Computed values

Crystal; Symmetry; Case; Method; Remark; Result
AgAlGeSe4; I-4; -; GGA-PBEsol; without LO-TO splitting; ω_max(Γ) 355 cm^-1
LaCuOSe; P4/nmm; -; r2SCAN+D4; -; static dielectric constant κ 19
NbAg2; P6/mmm; in the unit cell of NbCu2; GGA-PBEsol; -; "elastic constant C13 245.1 GPa; elastic constant C33 734.0 GPa; elastic constant C44 99.73 GPa; Poisson's ratio (Voigt–Reuss–Hill average) 0.341; v_L (polycrystal) 7.075 km s⁻¹; polycrystalline shear wave velocity 3.472 km s⁻¹"
Ag13In3; Amm2; under uniaxial strain of +1% in the [100] direction; GGA-PBEsol; -; "D(E) averaged from about 0.4 eV below to about 0.4 eV above E_F 0.293 states/eV per atom; strain energy 0.617 meV atom⁻¹; uniaxial normal stress (compression negative) 0.647 GPa"
MgMn3Hg2Te6; C2; in the unit cell of MgCd3Hg2Te6; PBEsol+DMFT; -; "maximum long-time d-shell magnetic moment in the paramagnetic phase 4.841 Bohr magnetons; largest instantaneous d-shell moment m_inst 4.858 Bohr magnetons"
InAlPAs; P3m1; +3% uniaxial strain along [1-100]; M11; -; theoretical smallest valence-to-conduction band gap at the same k-point 5.588 eV
In2AlAs3; I4/mmm; -; r2SCAN+rVV10; -; V/N 21 Å3/atom
Fe6Pt5Ni; Immm; -; BEEF-vdW; doubtful: it includes the strain energy of another functional's geometry; ΔE_f -0.2 eV per atom